DFT results

double perovskite Sr2AlTaO6 (Fm-3m), As substituting for O, 1 in 24 by MACE-MPA-0 (machine-learned potential) -> substitution energy 8.81 eV
lithium strontium iron oxide (LiSr$_{4}$Fe$_{3}$O$_{12}$) (Im$\bar{3}$m), neutral O self-interstitial (O$_{i}$), 40 atoms per supercell by GGA-PBEsol -> density of states within about 0.4 eV of the Fermi level 0.207 states/eV per atom, spin polarisation near the Fermi level 0.92 %, largest spin moment on one atom 2.484 μB